Computed values

Within TASK, interstitial H near the pseudomorphic Al₀.₂₅Ga₀.₇₅N/GaN(0001) interface (2.5 Å into the Al0.25Ga0.75N from interface 1, the Ga face, (0001), of GaN against Al0.25Ga0.75N, bonded to 1 Ga + 1 N at charge +1, bonded to 1 Al + 2 Ga at charge -1) (remark: one site in one model; a metastable level in HSE06; the same calculation in HSE06 missed its lab check) is found to have an Et − Ev (0/-1), GaN of 1.41 eV. Within DFT (r2SCAN), an N dangling bond (backed by three Ga) with added F near the interface of Al2O3 on GaN(0001) (1.3 Å into the GaN from interface 2, the N face, (000-1), of GaN against Al2O3) (remark: one site in one model; a lower structure may be missing; the passivant doesn't stay bonded at the defect; the defect moves or rebonds away from this site; the same calculation in HSE06 missed its lab check) is found to have an Et − Ev (0/-1), GaN of 0.69 eV and an Et − Ev (-1/-2), GaN of 1.44 eV. V_Ga close to the coherent Al₀.₅Ga₀.₅N/GaN(0001) heterointerface, Al₀.₅Ga₀.₅N strained to GaN (d = 6.0 Å into Al₀.₅Ga₀.₅N from interface 2, (0001̄) N-face of GaN abutting Al₀.₅Ga₀.₅N, NN: 4 N) was studied in DFT (r2SCAN) (remark: one site in one model; one charge is only metastable; the defect moves or rebonds away from this site; a broken-symmetry spin state; the same calculation in HSE06 missed its lab check), where its Et − Ev (+2/+1), GaN equals -0.82 eV. near-interface V_O, SiO₂ on the polar faces of GaN (amorphous SiO₂ on GaN(0001) (Ga face), interface no. 1, 2.5 Å from the interface into the SiO₂, site with 2 Si nearest neighbours) was studied in HISS (remark: one site in one model; a metastable level in HSE06; a lower state of another sort isn't counted; the defect moves or rebonds away from this site; a charge may be bound only by the small cell; the same calculation in HSE06 missed its lab check), where its Et − Ev (+2/+1), GaN equals 2.94 eV. a threefold-coordinated N with a dangling bond (bonded to three Ga) near Si₃N₄/GaN interfaces on polar GaN faces (1.0 Å into the GaN from its (0001̄) nitrogen-face interface with Si₃N₄ (interface 2)) was studied in DFT (r2SCAN) (remark: one site in one model; the same calculation in HSE06 failed its lab check on Si and SiC), where its Et − Ev (0/-1), GaN equals 0.84 eV.